DFT results

compound & space group & system & method & remark & surface energy [J/m²] \\
\hline
ScSbTe(010) surface & Pnma & 8.1 Å thick film & DFT-PBEsol & - & 0.85 \\
Ga5NP3As(11-20) surface & R3m & 5.6 Å thick film & DFT (LDA) & doubtful: it includes the strain energy of another functional's geometry & 0.86 \\
HfZr2N(11-20) surface & R-3m & 4.8 Å thick film & DFT-r2SCAN & - & 2.03 \\
Li2InSbSe4(100) surface & I-4m2 & 13.9 Å thick film & BEEF-vdW & doubtful: it includes the strain energy of another functional's geometry & 0.26 \\
Pb2SSe(100) surface & Fmmm & 10.6 Å thick film & r²SCAN+rVV10 & doubtful: it includes the strain energy of another functional's geometry & 0.67 \\
Cd2SeTe(010) surface & Cm & 8.9 Å thick film & DFT-PBEsol & - & 0.25 \\
BaAuBiSe3 & P21/m & (100) surface, 8.4 Å film & DFT-r2SCAN & doubtful: it includes the strain energy of another functional's geometry & 0.41 \\
Ba2NbO4(001) surface & I4/mmm & 13.2 Å thick film & DFT-PBEsol & - & 0.49 \\
TaV2Co5(100) surface & I4/mmm & 7.2 Å thick film & BEEF-vdW & doubtful: it includes the strain energy of another functional's geometry & 2.94 \\
TlFeBr3(001) surface & Pnma & 22.6 Å thick film & DFT-HSE06 & - & 0.08 \\
L21 TiPd2Al(110) surface & - & 19.7 Å thick film & optB86b-vdW & doubtful: it includes the strain energy of another functional's geometry & 1.73 \\
PdNi3(010) surface & C2/m & 5.2 Å thick film & DFT (LDA) & doubtful: it includes the strain energy of another functional's geometry & 2.90 \\
BaMg2Ag4Zn(11-20) surface & R-3m & 6.9 Å thick film & PET-OMAD-S (machine-learned potential) & - & 0.71 \\
Cs3PtO4(100) surface & I4/mmm & 10.1 Å thick film & DFT-PBEsol & - & 0.43 \\
AuAg4In(11-20) surface & P3m1 & 7.4 Å thick film & DFT-PBEsol & - & 0.90 \\
RuIr3 & Pm-3m & (111) surface, 4.4 Å film & DFT-r2SCAN & - & 2.59 \\